* SiSn (space group No. 82): PBEsol (remark: doubtful) electron band mass 0.26 m_e
* corundum-type Ta2Mg4O9 (space group No. 165), under biaxial strain of +2% in the (11-20) plane: PBEsol electron band mass 1.27 m_e
* PdCu4Ag2In2 (space group C2/m): PBEsol minimum optical phonon frequency ω_min at the Γ point (imaginary modes negative) 64.03 cm^-1
* YInCu2Te4 (space group P2/m): AM05 formation energy per atom -0.5 eV/atom